| formula | system | method | remark | stable charge across the gap of Si [e] |
|---|---|---|---|---|
| near-interfacial N-DB (backed by 2 Si, H added) in the Si₃N₄/Si(001) stack | depth in a-Si₃N₄ = 3.3 Å, relative to interface 2 | HISS | one site in one model; shallow levels aren't counted; a lower structure may be missing | 0.00 |
| regular Si-Si bond with added NH near the interface of SiO2 on Si(001) | depth in a-SiO₂ = 0.2 Å, relative to interface 2 | DFT-HSE06 | one site in one model; shallow levels aren't counted; a lower structure may be missing | 0.00 |
| In occupying a lattice site of Si with additional H near the interface between a film of HfO₂ and its Si(001) substrate | distance from interface 1 3.0 Å, within Si, upper (001) face adjoining HfO₂ | DFT-r2SCAN | one site in one model; shallow levels aren't counted; its depth differs with its charge | 0.00 |